Calculated properties

PBEsol gives a neutral vacant magnesium site (site 1 of 3) in Mg6CrNiO8 in P4/mmm, No. 123 (supercell of 32 atoms) an electronic DOS in a window of about ±0.4 eV centered on the Fermi energy of 0.166 states/eV per atom, a spin polarisation in the vicinity of the Fermi level of -14.42 %, a total spin magnetic moment of the cell of 9.097 μ_B and a max. atomic spin moment ms of 2.620 μ_B. HSE06 gives BaOsF6 in R-3m, No. 166 a heat of formation of -2.72 eV atom⁻¹. r2SCAN gives Hf2TiCu3Ga3 in Amm2, No. 38 a mean atomic volume of 15.3 Å³ per atom. PET-OMat-S (machine-learned potential) predicts that In2Ga2N3As in Cm, No. 8 has a min. optical phonon freq. at Γ (imag. as negative) of 61.64 cm-1. HISS gives the (111) surface of Rb2ZrBr6 in Fm-3m (18.4 Å film) (remark: doubtful: it includes the strain energy of another functional's geometry) a surface energy per unit area of 0.05 J/m2. revTPSS gives P substituting for S (site 1 of 2) in GaAlS3 in R32 (1 in 24) a total spin magnetic moment of the cell of 1 μ_B and a max. atomic spin moment ms of 0.263 μ_B. r²SCAN+rVV10 gives Nb2Au(100) surface in P4/nmm, No. 129 (t_film = 5.0 Å) a computed Eg of 0.00 eV. LDA predicts that HfZr2S3Se3 in Cm, No. 8 (remark: doubtful: it includes the strain energy of another functional's geometry) has a HfSSe–ZrSSe mixing energy (Cm endmembers as reference) of -0.988 meV per atom.